Within Meep, on r2SCAN, Hg$_{2}$Tl$_{7}$ (#12) is found to have a dense L/S contrast of the mask of 94.6 % and a mask ΔBF between two pitches of 19.2 nm. Within Meep, on r2SCAN with the gap of HSE06, As$_{4}$HgMgSn$_{2}$ (#82) is found to have a dense L/S contrast of the mask of 93.1 % and a mask ΔBF between two pitches of 9.4 nm. Within Meep, on r2SCAN, In$_{4}$Pd$_{2}$Y$_{5}$ (#55) is found to have a dense L/S contrast of the mask of 93.1 % and a mask ΔBF between two pitches of 12.3 nm. CGaPr (#12) was studied in Meep, on r2SCAN, where its dense L/S contrast of the mask equals 95.4 % and its mask ΔBF between two pitches equals 7.6 nm. Zr3In (P63/mmc) was studied in Meep, on r2SCAN, where its dense L/S contrast of the mask equals 94.9 % and its mask ΔBF between two pitches equals 5.9 nm. NdCdSn (I4/mmm) was studied in Meep, on r2SCAN, where its dense L/S contrast of the mask equals 92.4 % and its mask ΔBF between two pitches equals 14.5 nm. La2NiPtO6 (P21/c) was studied in Meep, on r2SCAN with the gap of HSE06, where its dense L/S contrast of the mask equals 99.9 % and its mask ΔBF between two pitches equals 15.8 nm. Within Meep, on r2SCAN, In$_{9}$Ir$_{4}$La$_{11}$ (#65) is found to have a dense L/S contrast of the mask of 92.9 % and a mask ΔBF between two pitches of 14.1 nm. ScMg2Zn (F-43m) was studied in Meep, on r2SCAN, where its dense L/S contrast of the mask equals 93.8 % and its mask ΔBF between two pitches equals 19.1 nm. BiCu$_{5}$Y$_{12}$ (#71) was studied in Meep, on r2SCAN, where its dense L/S contrast of the mask equals 95.1 % and its mask ΔBF between two pitches equals 11.2 nm. Within Meep, on r2SCAN, Zr2Pd (Cmcm) is found to have a dense L/S contrast of the mask of 92.5 % and a mask ΔBF between two pitches of 12.1 nm. V3InN (Pm-3m) was studied in Meep, on r2SCAN, where its dense L/S contrast of the mask equals 92.9 % and its mask ΔBF between two pitches equals 7.8 nm. CuRb$_{2}$Sb (#63) was studied in Meep, on r2SCAN+rVV10 with the gap of HSE06, where its dense L/S contrast of the mask equals 94.8 % and its mask ΔBF between two pitches equals 14.2 nm. Within Meep, on r2SCAN, GaNi$_{3}$Pr$_{4}$ (#25) is found to have a dense L/S contrast of the mask of 93.9 % and a mask ΔBF between two pitches of 13.3 nm. Within Meep, on r2SCAN+rVV10 with the gap of HSE06, stannite-type CdCu$_{2}$SnTe$_{4}$ is found to have a dense L/S contrast of the mask of 95.0 % and a mask ΔBF between two pitches of 6.3 nm. Within Meep, on r2SCAN, LaGdO2 (R-3m) is found to have a dense L/S contrast of the mask of 99.9 % and a mask ΔBF between two pitches of 16.4 nm. Within Meep, on r2SCAN, K$_{3}$O$_{4}$Pd$_{2}$ (#63) is found to have a dense L/S contrast of the mask of 97.5 % and a mask ΔBF between two pitches of 7.3 nm. CoGa$_{8}$Tb$_{2}$ (#123) was studied in Meep, on r2SCAN, where its dense L/S contrast of the mask equals 92.0 % and its mask ΔBF between two pitches equals 11.3 nm. Within Meep, on r2SCAN, Ca$_{2}$IrO$_{3}$ (#71) is found to have a dense L/S contrast of the mask of 99.9 % and a mask ΔBF between two pitches of 15.9 nm. MgRuSn$_{2}$ (#136) was studied in Meep, on r2SCAN with the gap of HSE06, where its dense L/S contrast of the mask equals 91.7 % and its mask ΔBF between two pitches equals 12.5 nm. Within Meep, on r2SCAN, Al$_{2}$O$_{15}$Ti$_{7}$ (#12) is found to have a dense L/S contrast of the mask of 100 % and a mask ΔBF between two pitches of 13.7 nm. Co$_{5}$Ga$_{6}$ (#71) was studied in Meep, on r2SCAN, where its dense L/S contrast of the mask equals 94.0 % and its mask ΔBF between two pitches equals 5.9 nm. Within Meep, on r2SCAN, CoPdSn$_{4}$ (#123) is found to have a dense L/S contrast of the mask of 92.4 % and a mask ΔBF between two pitches of 13.4 nm. Within Meep, on r2SCAN, FeSi$_{2}$Y$_{2}$ (#12) is found to have a dense L/S contrast of the mask of 94.8 % and a mask ΔBF between two pitches of 6.8 nm.